(3-2-12)-oriented Lu3Pd4 surface in No. 148 by r2SCAN+rVV10 → workfunction 3.77 eV
Sc2CoZn in No. 123 by r2SCAN → magnetic moment 0.00 Bohr magnetons per atom